Ir(100) with adsorbed CH4 by optB88-vdW//rev-vdW-DF2 (remark: the same calculation in rev-vdW-DF2 missed its lab check on binding energies) => Gibbs free energy change on adsorption (harmonic) at 200 °C and 10 Pa 0.61 eV, Gibbs free energy change on adsorption (harmonic) at 300 °C and 10 Pa 0.76 eV, Gibbs free energy change on adsorption (harmonic) at 400 °C and 10 Pa 0.91 eV
an O vacancy near the interface of HfSiO4 on Si(001), 5.6 Å into the amorphous HfSiO4 from interface 1, the upper (001) face of Si against HfSiO4, at a site bonded to 1 Hf + 1 Si by HSE06 (remark: one site in one model) => total spin magnetisation in charge state +1 1 μ_B, smallest Si-Hf spacing across the vacancy for defect charge +1 3.84 angstrom, largest atomic Hirshfeld spin population, on Si, charge state +1 0.57 μ_B
H_fcc/Ru(0001) at θ_H = 1, C atom (in C8H22N2Si; bonded to N and 3 C; C-N 1.48 Å, C-C 1.53 Å) of reacted SiH2(NHtBu)2 (turned into C8H23N2Si (with H from the slab, on Ru)), coverage 0.63 per nm² by r2SCAN on r2SCAN+rVV10 geometries (remark: other products may be lower) => net Bader charge of the carbon atom in the ground state 0.43 e
Zn_5 on hydroxylated monoclinic HfO2(-111) (2.3 terminal, 2.3 bridging OH per nm²), lowest form found, unreacted with the surface by r2SCAN+rVV10 (remark: this method missed its lab check) => E_b/n relative to isolated adatoms (positive = attractive) 0.28 eV, detachment energy of one atom to an isolated adatom 0.58 eV, energy per metal atom referenced to the bulk phase of the metal 0.94 eV, binding energy per atom relative to free atoms (positive = bound) 0.75 eV, fragmentation energy, N → 3 + 2 atoms, both fragments adsorbed 1.05 eV